Formula, Symmetry, System, Method, Remark, Result
germanium, No. 227, "O interstitial at the 90° Shockley partial dislocation, Burgers vector 1/6⟨112⟩, line along ⟨110⟩, glide plane (111), core structure: glide set, with the double-period reconstruction, one defect per 16.1 Å of line", HSE06 on r²SCAN geometries, the same calculation in r2SCAN missed its lab check in Si; an electronic state is unsure, "defect–dislocation binding energy at EF = EV + 0.04 eV, positive for attraction 0.98 eV; defect–dislocation binding energy at EF = EV + 0.61 eV, positive for attraction 0.98 eV"
Si, Fd-3m, "B on Si's site at the perfect screw dislocation, Burgers vector 1/2⟨110⟩, line along ⟨110⟩, core structure: glide set, reconstructed with a double period, one defect per 15.4 Å of line", dielectric-dependent r²SCAN hybrid on r²SCAN geometries, the same calculation in r2SCAN missed its lab check, "segregation energy to the dislocation for charge state -1, sign chosen so that positive means attraction 0.07 eV"
molybdenum, No. 229, "Mg_Mo at the 1/2⟨111⟩ edge dislocation, Burgers vector b = 1/2⟨111⟩, ξ = ⟨112⟩, glide on (110), linear defect density of 1 per 7.7 Å", r²SCAN on PBEsol geometries, this method missed its lab check in other metals, "defect–dislocation binding energy, positive for attraction 0.70 eV"
iridium, No. 225, "Zn solute substituting for Ir at the 60° dislocation with Burgers vector 1/2⟨110⟩, Burgers vector b = 1/2⟨110⟩, ξ = ⟨110⟩, glide on (111), linear defect density of 1 per 8.1 Å", DFT-PBEsol, the same calculation in r2SCAN missed its lab check in other metals, "defect–dislocation binding energy, positive for attraction 0.53 eV"